Computed values

[PBEsol+SOC] MoPt3Al2 (P4/mmm, no. 123): electronic density of states near the Fermi level (within about 0.2 eV) = 0.496 states/eV per atom
[r2SCAN50] RbAuS (Cmcm, no. 63): theoretical energy gap = 5.36 eV